According to GGA-PBEsol, Cr3C2 [R-3c] has an electronic density of states near the Fermi level (within about 0.4 eV) of 1.043 states/eV per atom.
According to GGA-PBEsol, Ga substituting for Sc (next to 2 As, 3 Sb and 1 Te) in Sc4Sb2AsTe [P2/m] (1 in 16) has an electronic density of states near the Fermi level (within about 0.4 eV) of 0.316 states/eV per atom.
According to HSE06, La₂SbSe [P4/mmm] has an electronic density of states near the Fermi level (within about 0.4 eV) of 0.329 states/eV per atom.
At the vdW-DF3-opt2 level, Ti₄SiN₂ [Cmcm] shows an electronic density of states near the Fermi level (within about 0.4 eV) of 0.522 states/eV per atom.